Simulation summary

G0W0@ωB97X-D3(BJ)//ωB97X-D3(BJ) predicts that gaseous Al(allyl)3 (name: tris(allyl)aluminium) (remark: not checked against measurements) has a binding energy of occupied level 14 (counted from the highest, with levels of like energy grouped) of 18.7 eV, a binding energy of occupied level 15 (counted from the highest, with levels of like energy grouped) of 21.6 eV, a binding energy of occupied level 16 (counted from the highest, with levels of like energy grouped) of 24.5 eV and a binding energy of occupied level 17 (counted from the highest, with levels of like energy grouped) of 25.6 eV. LAK on r²SCAN geometries predicts that a Ga atom (bonded to 4 O; 2.77 Å from the defect) at an O vacancy holding two H (charge +2; as one H on metal and a hydroxyl; the missing O was bonded to 2 Ga and 1 Zn; nearest metals Ga at 1.6 Å, Zn at 2.7 Å, Ga at 2.8 Å, Ga at 2.8 Å and Ga at 3.1 Å) in non-crystalline In–Ga–Zn oxide with [In]:[Ga]:[Zn] = 1:2:1 (remark: such values missed their lab check; a learned potential made the glass) has a quadrupole coupling C_Q of ⁷¹Ga of 28.1 MHz. PBEsol gives Ca-Ti co-doped h-BN-like GaN (16.7% Ca, 16.7% Ti of cation sites), constrained to be planar (clamped to the wurtzite phase's (0001) plane at 0% biaxial strain, one quasi-random Ga32Ca8Ti8N48 cell) (remark: not checked against measurements) an energy relative to the wurtzite film of 354.6 meV per formula unit. ωB97M-V//ωB97X-D3(BJ) gives the gas-phase oxidative addition Rh(C2H4)Cp + Cl2 → Rh(C2H4)CpCl2 (remark: this method missed its lab check on transition metals' reaction enthalpies) a reaction enthalpy at 298 K of -309.8 kJ/mol, a Gibbs energy of reaction at 100 °C and 1 bar of -253.1 kJ/mol, a Gibbs energy of reaction at 200 °C and 1 bar of -237.8 kJ/mol, a Gibbs energy of reaction at 300 °C and 1 bar of -222.7 kJ/mol and a Gibbs energy of reaction at 400 °C and 1 bar of -207.6 kJ/mol. HSE06-D3(BJ)//r²SCAN+rVV10 with a ωB97M-V cluster correction gives the etch step (*O)2SiF2 + HCOOH(g) → (*O)SiF2(OCHO) + *OH (HCOOH breaking the Si-O back bond; once the site has reacted with 1 HF) on α-cristobalite SiO2(101) at a single-silanol coverage of 4.9 groups/nm² (1.63 nm² cell) (remark: r2SCAN+rVV10 missed its lab check on barriers; a higher saddle may lie on the way) an activation barrier (from the adsorbed state) of 0.92 eV, a transition-state energy (relative to the separated reactants) of 0.28 eV and a reverse barrier of 0.18 eV. ωB97M-V/SMD//B3LYP-D4 with no outer waters predicts that the aqueous conversion of [Sc(C6H5O7)(OH)(H2O)3]⁻ (distorted capped trigonal prismatic, singlet, ligand bound by 1 alcohol OH and 2 carboxyl O, protonated at coordinated alcohol O) to [Sc(C6H5O7)(OH)(H2O)2]⁻ (octahedral, singlet, ligand bound by 1 alcohol OH and 2 carboxyl O, protonated at coordinated alcohol O) (balanced by liquid water; ligand, in any protonation state: citrate) (remark: not checked against measurements) has a standard Gibbs energy change at 25 °C of -11.6 kJ/mol. r²SCAN gives an O atom (bonded to 4 Zn; 3.30 Å from the defect) at an O vacancy with one H 3.5 Å away (charge -1; as H on metal; the missing O was bonded to 1 In and 3 Zn; the metals nearest to the vacant site are In at 1.6 Å, Zn at 1.9 Å, Zn at 2.6 Å, Zn at 2.6 Å and Zn at 3.0 Å) in In-Zn-O in the amorphous phase (In:Zn at. ratio 1:5) (remark: such values missed their lab check; a learned potential made the glass; metals trap two of the electrons, and in HSE06 such forms are almost never as stable as charge +1; includes a lasting rearrangement of the glass) a quadrupole coupling C_Q of ¹⁷O of 2.87 MHz and a field-gradient asymmetry η of 0.60. HSE06 ΔSCF on r²SCAN+rVV10 geometries gives a surface Ge atom (bonded to 3 Ge, and to Cl of the adsorbate; 0.5 Å below the adsorbate-free surface's top heavy atom) beside reacted PCl3 (split into Cl2P (on Ge) and Cl (on Ge)) on Ge(100)-p(2×2) (clean, buckled dimers) (coverage 0.78 per nm²) (remark: its lab check passed, but had no case like this; a 3p hole stands in for the 3d one; other products may be lower) a core-level Ge 3d5/2 binding energy (from the vacuum level of the adsorbate-free surface, calibrated to one measured line) of 34.33 eV and a core-level Ge 3d5/2 binding-energy shift (relative to the substrate's own line) of 0.51 eV. ωB97M-V/SMD//B3LYP-D4 predicts that the aqueous cleavage of the Si-Si bond of SiF2-Si on an edge of a ten-atom cage cut from silicon and capped with H, as on a (100) face (a cluster model of silicon) by F⁻ with NH4⁺ (3 further explicit waters, etchant at 1 mol/L, its parts already together, associative path) (remark: this method missed its lab check) has a Gibbs energy of the reactant complex relative to the separated reactants (25 °C) of 10.8 kJ/mol, a Gibbs energy of the first transition state relative to the separated reactants (Si-F forms, 25 °C) of 14.4 kJ/mol, a Gibbs energy of the first intermediate relative to the separated reactants (adduct, 25 °C) of -13.3 kJ/mol, a Gibbs energy of the second intermediate relative to the separated reactants (with the bond broken and a new group on the center, 25 °C) of 35.3 kJ/mol, a Gibbs energy of the third intermediate relative to the separated reactants (with the bond broken and a new group on the center, 25 °C) of 26.1 kJ/mol and a Gibbs energy of the fourth transition state relative to the separated reactants (H transfer, 25 °C) of 32.5 kJ/mol. r²SCAN+rVV10 predicts that polar orthorhombic (Pca21) HfO2 with Ba on 3.12% of the cation sites and Nb on 6.25% of the cation sites (stress-free, one quasi-random Hf29Nb2BaO64 cell, uniform polarization reversal through the tetragonal structure) (remark: not checked against measurements) has a switching barrier of 65.6 meV per formula unit, an energy of the reversed state relative to the start, with the dopants left in place of -7.8 meV per formula unit and a spontaneous polarization (half the charge switched along c) of 54.1 μC/cm². r²SCAN gives a complex of a H interstitial defect and a H interstitial defect in polar orthorhombic hafnium oxide [Pca21] (charge -2, C1 symmetry, local vibrational mode: the highest of 6) a share of the mode's kinetic energy (on the defect's H with the shorter distance to its nearest Hf) of 0.95 and a share of the mode's kinetic energy (on the defect's H with the longer distance to its nearest Hf) of 0.04. r²SCAN+rVV10//rev-vdW-DF2 gives Al(C2H5)2F on Al-terminated NiAl(100) (remark: the same calculation in rev-vdW-DF2 missed its lab check on binding energies; some starts fell apart, so it may be short-lived) a harmonic free energy of adsorption at 10 Pa (200 °C) of -1.00 eV, a harmonic free energy of adsorption at 10 Pa (300 °C) of -0.71 eV and a harmonic free energy of adsorption at 10 Pa (400 °C) of -0.43 eV. binary-encounter-Bethe (BEB) theory on Hartree-Fock orbitals with an ωB97M-V threshold gives gaseous NbCl5(NCMe) (name: (acetonitrile)pentachloroniobium) (remark: not checked against measurements) a peak total electron-impact ionization cross section of 24.8 Å² and an electron energy at the peak of the ionization cross section of 74 eV. HSE06 gives near-interface V_O in a ZrO2/SiO2/Si(001) heterostructure (2.3 Å into the amorphous SiO2 from interface 3, the second interface of SiO2 with ZrO2, at a site bonded to 2 Si, Fermi level at the VBM of Si, against O2 molecules) (remark: one site in one model; not converged with the cell's size; not checked against measurements) a formation energy (charge +1) of 6.58 eV. RPBE//rev-vdW-DF2 predicts that the reaction Ru(PF3)2* → Ru(PF3)* + PF3* on Ru/Si-terminated CsCl-type RuSi(110) precovered with 6.2 P per nm² (0.97 nm² cell) (remark: the surface itself rearranges; the layer rearranges into a higher form than its reference, and a lower one may exist; the clean surface was searched harder than the layer; the clean surface's value is doubtful) has an energy of the transition state less that on the clean surface, both relative to the gas of -0.38 eV. PBEsol on r²SCAN geometries predicts that Os diffusion by exchange with a vacancy in Ni2Al3 [P-3m1] (on Ni's site, paired with a vacancy of Ni, rich limits set by the pure elements or spontaneous vacancies, ignoring other compounds) (remark: the same calculation in r2SCAN missed its lab check; diffusion in real samples may be far faster) has an activation energy of diffusion with equilibrium vacancies (Ni-rich) of 4.86 eV and an activation energy of diffusion with equilibrium vacancies (Al-rich) of 3.30 eV. ωB97M-V/SMD//B3LYP-D4 gives the aqueous-phase reaction of OH⁻ with Si(SiH3)3-SiH3 (Si cluster model) that breaks the Si-Si bond (3 further explicit waters, etchant at 1 mol/L, associative path) (remark: this method missed its lab check) a Gibbs energy barrier at 25 °C (largest rise from the reactants or any minimum reached first) of 57.7 kJ/mol, a log10 of the Eyring rate per bond in s⁻¹ (25 °C, 1 mol/L of etchant) of 2.7 and a log10 of the second-order Eyring rate constant per bond in L mol⁻¹ s⁻¹ (25 °C, dilute limit) of 2.7. r²SCAN+rVV10 predicts that the ligand transfer Cl* + Hhfac → hfac* + HCl, which hands hfac to the added Co atom (originally bonded to 4 Cl) on CoCl2(10-14) with one added CoCl2 unit (1.49 nm² cell) (remark: this method missed its lab check on barriers; a higher saddle may lie on the way) has an activation barrier (from the adsorbed state) of 0.64 eV, a transition-state energy (relative to the separated reactants) of -0.55 eV, a reverse barrier (from the adsorbed products) of 0.45 eV and an overall barrier (largest rise from any state to a later one, desorption included) of 0.64 eV. rev-vdW-DF2 gives iodine transfer from cyclo[C(CH2CH3)(SiI3)CHCHCHCH]* to the Ni/Si-terminated NiSi(010) surface (axes b < a < c), giving cyclo[C(CH2CH3)(SiI2)CHCHCHCH]* + I* (remark: not checked against measurements) a reaction energy (each species adsorbed separately) of -2.00 eV. r²SCAN on HSE06 geometries predicts that a complex of P replacing N and Mn replacing Ga in gallium nitride (charge +2, spin 1, about C3v symmetry, nucleus: Mn with 3 N at 1.80 Å and 1 P at 2.16 Å, part of the defect and with the most spin) (remark: transition-metal guests' couplings missed their lab check; the orbital term is left out, and may be large) has an isotropic ⁵⁵Mn hyperfine coupling a of -34.5 MHz and an axial ⁵⁵Mn hyperfine coupling b (A∥ = a + 2b) of 36.7 MHz. PBEsol predicts that C on S's site next to C on S's site in 2H-MoS2 [P63/mmc] (2H polytype, at the measured lattice, charge -2, D3h symmetry, local vibrational mode: the highest of 4, shared by the defect's C and C) has a harmonic wavenumber of 727 cm-1. transition-state theory on r²SCAN+rVV10 predicts that an adsorbed Au monomer on Cu(100) stretched biaxially by 3% (remark: not checked against measurements) has a rate per path of hopping in the easiest direction (25 °C) of 15 s⁻¹, a rate per path of hopping in the easiest direction (100 °C) of 2600 s⁻¹, a rate per path of hopping in the easiest direction (250 °C) of 930000 s⁻¹ and a rate per path of hopping in the easiest direction (400 °C) of 2.4e+07 s⁻¹. PBEsol ΔSCF on r²SCAN+rVV10 geometries gives a surface N atom (bonded to 5 Ti, and to C of the adsorbate; level with the adsorbate-free surface's top heavy atom) beside intact adsorbed CF2 on clean TiN(100) slab (coverage 0.86 per nm²) (remark: its lab check passed, but had no case like this) a core-level N 1s binding energy (from the Fermi level, calibrated to one measured line) of 398.07 eV and a core-level N 1s binding-energy shift (relative to the substrate's own line) of 0.63 eV. harmonic transition-state theory on optB88-vdW//rev-vdW-DF2 predicts that H2* → 2 H* on Al-terminated Al3Ti(110) at 8.6 I nm⁻² precoverage (1.4 nm² cell) (remark: the same calculation in rev-vdW-DF2 missed its lab check on clean surfaces' barriers; the surface itself rearranges; the layer rearranges into a lower form than its reference; the layer has a lower arrangement that the search missed; counts from the reactant's rearranged layer; the top may be too high, as its layer is in a higher form than the reactant's; the search may have missed a lower arrangement of the layer; may include a further rebuilding of the surface; a lower path may have been missed; DFT didn't follow the whole path) has a log10 of the forward rate constant in s⁻¹ (200 °C) of -4.3, a log10 of the forward rate constant in s⁻¹ (300 °C) of -1.8 and a log10 of the forward rate constant in s⁻¹ (400 °C) of -0.1. one-shot HSE06 on r²SCAN+rVV10 orbitals and geometries gives a free-standing (101) film of 6 cation layers cut from anatase (I41/amd) TiO2 (2×1 cell, bare, doped with 1 Y for Ti and 1 interstitial H per 39 Å² cell, dopants in the middle layers) (remark: not checked against measurements) a solution energy (taking up bixbyite Y2O3 and H2O and giving off rutile TiO2) of 0.710 eV per Y. BEEF-vdW on rev-vdW-DF2 geometries predicts that an ordered monolayer of the amine C12H27N (R-NH2 → RNH2*, R = dodecyl) on unmodified MgO (100) surface (3.25 molecules per nm², 2 per cell) (remark: not checked against measurements) has a reaction energy per molecule (from the uncoated surface and the gas, negative if favourable) of -1.20 eV. harmonic transition-state theory on optB88-vdW//rev-vdW-DF2 predicts that the surface reaction CH3OH_ads → CH3O_ads + H_ads on HfN(100), Hf/N termination (remark: the same calculation in rev-vdW-DF2 missed its lab check on barriers) has a log10 of the forward rate constant in s⁻¹ (200 °C) of 10.1, a log10 of the forward rate constant in s⁻¹ (300 °C) of 10.5, a log10 of the forward rate constant in s⁻¹ (400 °C) of 10.8, a log10 of the backward rate constant in s⁻¹ (300 °C, per site at unit coverages) of -5.3 and a log10 of the reaction probability per collision from the gas (300 °C) of 0.0. rev-vdW-DF2 gives an ordered monolayer of the carboxylic acid C13H10O2 (R-COOH → RCOO* + ½ H2, R = biphenyl-4-yl) on (111) face of bare silver (4.63 molecules per nm², 2 per cell) (remark: this kind of calculation missed its lab check) a monolayer thickness (from the uncoated surface's top atom to the molecules', not counting H) of 11.2 Å. HSE06 gives an In vacancy in the interface region of Al2O3 on In-terminated InP(001) (3.5 Å into the InP from interface 1, the upper cation-terminated (001) face of InP against Al2O3, at a site bonded to 4 P) (remark: one site in one model) a net spin moment (charge state -2) of 1 μB, a shortest distance across the vacancy, P-P (charge state -2) of 3.72 Å and a largest Hirshfeld spin of one atom, on P (charge state -2) of 0.67 μB. rev-vdW-DF2//r²SCAN+rVV10 predicts that CoCp2 adsorbed on a free monolayer of WSe2 (coverage 0.66 per nm², intact) (remark: not checked against measurements; the gap nearly closes, so it's sensitive to the cell and method) has an adsorption energy (negative if bound) of -0.50 eV. PBEsol predicts that Ba-doped monoclinic HfO2 (P21/c) with Ba on 6.25% of cation sites and charge-compensating vacancies on 3.12% of O sites (clamped to the polar phase's (111) plane at 0% biaxial strain, in its own lowest orientation, one quasi-random Hf30Ba2O62 cell) (remark: not checked against measurements; the monoclinic phase is strongly distorted) has an energy relative to the polar Pca21 film of 14.6 meV per formula unit. r²SCAN predicts that N on O's site next to interstitial H in rhombohedral LaAlO3 [R-3c] (charge 0, C1 symmetry) has a distance H···O (to the nearest acceptor that the defect's H faces) of 2.02 Å, a bond length N-H (at the defect) of 1.005 Å and a net spin moment of 0 μB.